Simulation summary

Calculations on PtZn3 (I4/mmm) with PBEsol with spin–orbit coupling yield a Tc using a Morel–Anderson pseudopotential μ* of 0.10 of 0.19 K and a Tc using a Morel–Anderson pseudopotential μ* of 0.16 of 0.00 K. With r²SCAN, we obtain for tetragonal Co2ScSi2 (I4/mmm) a Tc using a Morel–Anderson pseudopotential μ* of 0.10 of 0.00 K and a Tc using a Morel–Anderson pseudopotential μ* of 0.16 of 0.00 K. Calculations on hexagonal Sn3PdRh2Y3 (P-62m) with PBEsol with spin–orbit coupling yield a Tc using a Morel–Anderson pseudopotential μ* of 0.10 of 0.00 K and a Tc using a Morel–Anderson pseudopotential μ* of 0.16 of 0.00 K. With PBEsol with spin–orbit coupling, we obtain for tetragonal Au2Sc (I4/mmm) a Tc using a Morel–Anderson pseudopotential μ* of 0.10 of 0.00 K and a Tc using a Morel–Anderson pseudopotential μ* of 0.16 of 0.00 K. With PBEsol with spin–orbit coupling, we obtain for hexagonal InAuTi4N2 (P-6m2) a Tc using a Morel–Anderson pseudopotential μ* of 0.10 of 0.37 K and a Tc using a Morel–Anderson pseudopotential μ* of 0.16 of 0.00 K. Calculations on monoclinic ZrTe3 (P2_1/m) with PBEsol with spin–orbit coupling yield a Tc using a Morel–Anderson pseudopotential μ* of 0.10 of 0.24 K and a Tc using a Morel–Anderson pseudopotential μ* of 0.16 of 0.00 K. With r²SCAN, we obtain for CaCo2Si2 (I4/mmm) a Tc using a Morel–Anderson pseudopotential μ* of 0.10 of 0.00 K and a Tc using a Morel–Anderson pseudopotential μ* of 0.16 of 0.00 K. Calculations on orthorhombic ZrSi2 (Pnma) with r²SCAN yield a Tc using a Morel–Anderson pseudopotential μ* of 0.10 of 0.00 K and a Tc using a Morel–Anderson pseudopotential μ* of 0.16 of 0.00 K. Calculations on L12 Rh3Ti with r²SCAN yield a Tc using a Morel–Anderson pseudopotential μ* of 0.10 of 1.2 K and a Tc using a Morel–Anderson pseudopotential μ* of 0.16 of 0.20 K. Calculations on orthorhombic TiHf2N (Immm) with r²SCAN yield a Tc using a Morel–Anderson pseudopotential μ* of 0.10 of 0.19 K and a Tc using a Morel–Anderson pseudopotential μ* of 0.16 of 0.00 K. Calculations on β1-Ni3Si with r²SCAN yield a Tc using a Morel–Anderson pseudopotential μ* of 0.10 of 0.00 K and a Tc using a Morel–Anderson pseudopotential μ* of 0.16 of 0.00 K. With r²SCAN, we obtain for PtTe (R-3m) a Tc using a Morel–Anderson pseudopotential μ* of 0.10 of 0.49 K and a Tc using a Morel–Anderson pseudopotential μ* of 0.16 of 0.00 K. Calculations on orthorhombic PtLaGe2 (Cmcm) with PBEsol with spin–orbit coupling yield a Tc using a Morel–Anderson pseudopotential μ* of 0.10 of 1.4 K and a Tc using a Morel–Anderson pseudopotential μ* of 0.16 of 0.45 K. With r²SCAN, we obtain for hexagonal InMg2 (P-62m) a Tc using a Morel–Anderson pseudopotential μ* of 0.10 of 0.48 K and a Tc using a Morel–Anderson pseudopotential μ* of 0.16 of 0.00 K. With r²SCAN, we obtain for tetragonal Ni4YP2 (P4_2/mnm) a Tc using a Morel–Anderson pseudopotential μ* of 0.10 of 0.15 K and a Tc using a Morel–Anderson pseudopotential μ* of 0.16 of 0.00 K. With r²SCAN, we obtain for rhombohedral ZrScN2 (R-3m) a Tc using a Morel–Anderson pseudopotential μ* of 0.10 of 6.8 K and a Tc using a Morel–Anderson pseudopotential μ* of 0.16 of 2.4 K. Calculations on tetragonal ZnIrNiTi (I-4m2) with r²SCAN yield a Tc using a Morel–Anderson pseudopotential μ* of 0.10 of 0.00 K and a Tc using a Morel–Anderson pseudopotential μ* of 0.16 of 0.00 K. Calculations on D022 TaPd3 (I4/mmm) with r²SCAN yield a Tc using a Morel–Anderson pseudopotential μ* of 0.10 of 0.00 K and a Tc using a Morel–Anderson pseudopotential μ* of 0.16 of 0.00 K. With r²SCAN, we obtain for monoclinic Zr4C3 (C2/m) a Tc using a Morel–Anderson pseudopotential μ* of 0.10 of 0.28 K and a Tc using a Morel–Anderson pseudopotential μ* of 0.16 of 0.00 K. Calculations on tetragonal CuZr2 with r²SCAN yield a Tc using a Morel–Anderson pseudopotential μ* of 0.10 of 1.0 K and a Tc using a Morel–Anderson pseudopotential μ* of 0.16 of 0.29 K. With GGA-PBEsol, we obtain for monoclinic Ga9Rh2 (Pc) a Tc using a Morel–Anderson pseudopotential μ* of 0.10 of 1.7 K and a Tc using a Morel–Anderson pseudopotential μ* of 0.16 of 0.58 K. With r²SCAN, we obtain for orthorhombic Al2BaSi2 (Cmcm) a Tc using a Morel–Anderson pseudopotential μ* of 0.10 of 0.80 K and a Tc using a Morel–Anderson pseudopotential μ* of 0.16 of 0.17 K. With r²SCAN, we obtain for cubic Pd3Te4 (Fd-3m) a Tc using a Morel–Anderson pseudopotential μ* of 0.10 of 0.77 K and a Tc using a Morel–Anderson pseudopotential μ* of 0.16 of 0.16 K. Calculations on SrNbO3 (Pnma) with r²SCAN yield a Tc using a Morel–Anderson pseudopotential μ* of 0.10 of 0.00 K and a Tc using a Morel–Anderson pseudopotential μ* of 0.16 of 0.00 K. Calculations on monoclinic W3Ta (P2/m) with r²SCAN yield a Tc using a Morel–Anderson pseudopotential μ* of 0.10 of 0.00 K and a Tc using a Morel–Anderson pseudopotential μ* of 0.16 of 0.00 K. Calculations on BaRu4P12 (Im-3) with r²SCAN yield a Tc using a Morel–Anderson pseudopotential μ* of 0.10 of 0.00 K and a Tc using a Morel–Anderson pseudopotential μ* of 0.16 of 0.00 K. Calculations on orthorhombic CuPdRhTi (Pmmm) with r²SCAN yield a Tc using a Morel–Anderson pseudopotential μ* of 0.10 of 0.00 K and a Tc using a Morel–Anderson pseudopotential μ* of 0.16 of 0.00 K. With r²SCAN, we obtain for orthorhombic PtScGe (Pnma) a Tc using a Morel–Anderson pseudopotential μ* of 0.10 of 1.1 K and a Tc using a Morel–Anderson pseudopotential μ* of 0.16 of 0.26 K. With r²SCAN, we obtain for CaMo6S8 (R-3) a Tc using a Morel–Anderson pseudopotential μ* of 0.10 of 26 K and a Tc using a Morel–Anderson pseudopotential μ* of 0.16 of 21 K. With PBEsol with spin–orbit coupling, we obtain for cubic Ni2MgSb (Fm-3m) a Tc using a Morel–Anderson pseudopotential μ* of 0.10 of 1.6 K and a Tc using a Morel–Anderson pseudopotential μ* of 0.16 of 0.58 K. With r²SCAN, we obtain for orthorhombic Cu4Sc3Ge4 (Immm) a Tc using a Morel–Anderson pseudopotential μ* of 0.10 of 0.00 K and a Tc using a Morel–Anderson pseudopotential μ* of 0.16 of 0.00 K. Calculations on ScAlGe (Cmcm) with r²SCAN yield a Tc using a Morel–Anderson pseudopotential μ* of 0.10 of 0.28 K and a Tc using a Morel–Anderson pseudopotential μ* of 0.16 of 0.00 K.